First-principles data

Formula	Symmetry	Theory	Remark	Energy of mixing from PbSn3Te4 and PbSn3Se4 in the Cmmm structure [meV/atom]
PbSn3Te3Se	Amm2	PET-OMAD-S (machine-learned potential)	doubtful: the cell and its end members may not have kept one structure	7.714
PbSn$_{3}$Te$_{2}$Se$_{2}$	Cmmm	DFT-HSE06	doubtful: it includes the strain energy of another functional's geometry	38.87